First-principles data

OFR2 predicts that SrLa2S2F4 in I4/mmm, tetragonal has a calculated band gap of 1.93 eV.

DFT-PBEsol gives BaZrO3 in P21/m, monoclinic (remark: doubtful) a hole mass (harmonic mean over directions) of 2.418 m_e.

DFT (LDA) predicts that TaNbI6Br2 in C2, monoclinic (under uniaxial strain of +0.75% in the [010] direction) has a calculated band gap of 0.28 eV.

MACE-MPA-0 (machine-learned potential) gives Ca5Cd2 in C2/c (remark: doubtful: it relaxed to a cell whose proportions differ from the given one's by over 8%) a shear modulus (Hill average) of 6.28 GPa, a Young's modulus (Hill average) of 17.07 GPa, a Poisson's ratio (Hill average) of 0.358, a longitudinal speed of sound in a polycrystal of 3.156 km/s, a transverse speed of sound in a polycrystal of 1.482 km/s and an elastic Debye temperature of 151.4 K.

DFT-r2SCAN gives CdMnTe2 in Cm (+2% biaxial strain in the (001) plane) an electron effective mass of 0.16 m_e.

PBEsol+DMFT gives Ni8CuAg in P4/m, tetragonal (using the Pt8CuAg cell parameters) a calculated band gap of 0.00 eV.

DFT-r2SCAN gives Pt3Ni4Cu in I4/mmm, tetragonal (under 5 GPa) a magnetic moment of 0.51 μB/atom.

optB88-vdW gives C3H6N10O3 in P1 a hole mass (harmonic mean over directions) of 1.924 m_e.